Task: estimate the r2SCAN+rVV10 result for polar orthorhombic (Pca21) ZrO2 with Sn on 12.5% of the cation sites (stress-free, one quasi-random Zr28Sn4O64 cell, uniform polarization reversal through the tetragonal structure).
Answer: mean anion travel with respect to the cation sublattice 0.537 Å and anion effective charge Z_eff averaged over its displacement -1.94 e

Q: What does PBE0-D3(BJ)/SMD//B3LYP-D4 give for H3O⁺-mediated hydrolysis of the Si–C bond of the SiC or SiCO model cluster Si(OH)F2-CH2SiH3 in water (3 further explicit waters, etchant at 1 mol/L, associative path) (remark: this method missed its lab check; a structure keeps a stray imaginary mode; probably too high, as the hydronium must stay beside the bond)?
A: The Gibbs free energy of the intermediate (adduct) relative to the separated reactants at 25 °C is 58.0 kJ/mol.

Q: What does r2SCAN ΔSCF on r2SCAN+rVV10 geometries give for a surface Ni atom (bonded to 4 Si, and to Cl of the adsorbate; 0.2 Å above the adsorbate-free surface's top heavy atom) beside intact adsorbed SnCl4 on NiSi(010) (clean surface, Pnma indexing, b = shortest axis) (coverage 0.89 per nm²) (remark: its lab check passed, but had no case like this; the thin slab distorts; the surface is metastable, as it has a lower form; partly dissociated, with a bond stretched by over 18%; its calibration, in a metal, may not carry over; at best metastable, as a reacted form is lower)?
A: The Ni 2p3/2 core-electron binding energy (CEBE) from EF on a scale anchored to one measured line is 852.92 eV.

Task: estimate the r2SCAN result for an O atom (bonded to 2 In and 1 Ga; 2.89 Å from the defect) at an O vacancy holding two H (charge +2; as one H on metal and a hydroxyl; the missing O was bonded to 3 In; nearest metals In at 2.1 Å, In at 2.5 Å, Zn at 2.8 Å, In at 2.9 Å and Zn at 3.4 Å) in a-In–Ga–Zn–O with cation ratio In:Ga:Zn = 4:2:3 (remark: such values missed their lab check; a learned potential made the glass).
Answer: ¹⁷O QCC (C_Q) 5.12 MHz and quadrupole asymmetry parameter η 0.36

Q: What does ωB97M-V/SMD//B3LYP-D4 with no outer waters give for the aqueous conversion of [Al(C6H4O2)2(H2O)2]⁻ (octahedral, singlet, ligand bound by 4 phenolic O) to [Al(C6H4O2)(C6H5O2)(OH)]⁻ (tetrahedral, singlet, ligand bound by 3 phenolic O, protonated at phenolic O) (balanced by liquid water; ligand, in any protonation state: catecholate) (remark: not checked against measurements)?
A: The ΔG° at 25 °C is 11.7 kJ/mol.

Q: What does r2SCAN give for Mg on Zn's site in ZnInGaO4 (space group R3m) (ordered model, neutral)?
A: The Mg displacement from the ideal lattice site is 0.08 Å.

Task: estimate the rev-vdW-DF2 result for the decomposition of SiCl3N(CH3)2* into SiCl2N(CH3)2* and Cl* over Si/Ti-terminated TiSi2(131) in the C54 phase (lattice constants ordered a < b < c).
Answer: r(Si···Cl) of the scissile bond in the transition structure 2.16 Å, absolute value of the transition-state imaginary frequency, frozen slab 108 cm^-1, Bader charge on the adsorbate in the transition state (net) -0.29 e and ZPE correction to Ea,fwd -0.03 eV

Q: What does LAK on r2SCAN geometries give for an O atom (bonded to 2 In and 1 Ga; 2.77 Å from the defect) at an O vacancy holding one H (charge +1; as H on metal; the missing O was bonded to 3 In; nearest metals In at 1.8 Å, In at 2.2 Å, In at 2.3 Å, In at 3.2 Å and In at 3.6 Å) in a-In–Ga–Zn–O with cation ratio In:Ga:Zn = 10:1:1 (remark: such values missed their lab check; a learned potential made the glass)?
A: The ¹⁷O QCC (C_Q) is 5.32 MHz.

Q: What does TASK on r2SCAN geometries give for Sn-doped GaAs (F-43m, 8.1×10²⁰ cm⁻³, 3.7% of Ga sites substituted) (periodic array of neutral dopants, at the undoped r2SCAN lattice, no spin-orbit coupling) (remark: the same calculation in HSE06 missed its lab check; the mass is rough, as the band is strongly mixed; the sampled k-points may miss some valleys)?
A: The electron optical mass is 0.228 mₑ and the bare plasma frequency ωp is 2.22 eV.

Task: estimate the r2SCAN + harmonic transition-state theory result for iodine hopping between interstitial positions in Rh (space group Fm-3m) (on the way I takes a site of Rh and pushes that atom out, under 1 bar each of HI and H2, as if the solution stayed dilute and no compound formed) (remark: not checked against measurements; the small cell strains the interstitial, raising its energy; the small cell strains the saddle, raising its energy; one saddle of the network is mostly a move of host atoms, with an assumed prefactor; the barrier differs much at the rougher settings that chose the path).
Answer: log₁₀[Φ/(atoms m⁻¹ s⁻¹)] at 100 °C -108.9, log₁₀[Φ/(atoms m⁻¹ s⁻¹)] at 400 °C -52.5 and log₁₀[Φ/(atoms m⁻¹ s⁻¹)] at 800 °C -26.4

Task: estimate the ωB97M(2)//PBE0-D3(BJ) result for the gas-phase reaction Bi(vinyl)Cl2 → BiCl2 + vinyl (remark: not checked against measurements).
Answer: BDE_298 241.4 kJ/mol

Task: estimate the transition-state theory on rev-vdW-DF2//r2SCAN+rVV10 result for the reaction [C2H3O2]* + Hf(MeCp)2Me(OMe) → Me* + [C2H3O2]Hf(MeCp)2(OMe)* (Hf(MeCp)2Me(OMe) = methoxo(methyl)bis(methylcyclopentadienyl)hafnium) at a full inhibitor layer of acetic acid (bound by AcOH + OH* → C2H3O2* + H2O; 6.7 per nm²), less one molecule per cell, on a-HfO2 with a surface OH coverage of 6.7 per nm² (1.19 nm² cell, gas at 10 Pa) (remark: not checked against measurements; one patch of a glass that a learned potential made; the product can fall back, so it assumes a further step that takes 1 s; with estimated vibrations).
Answer: log10(r_net / s⁻¹) per site at 150 °C, competing reactions neglected -26.4, log10(r_net / s⁻¹) per site at 250 °C, competing reactions neglected -24.6 and log10(r_net / s⁻¹) per site at 350 °C, competing reactions neglected -23.4